formula  symmetry  system  functional  result
InScSe2  Amm2, #38  -  r²SCAN  minimum optical phonon frequency ω_min at the Γ point (imaginary modes negative) 63.30 cm-1
Ag2CdGeSe2Te2  C2, #5  under biaxial strain of +1.5% in the (100) plane  evGW0@r2SCAN  calculated minimum direct band gap 0.519 eV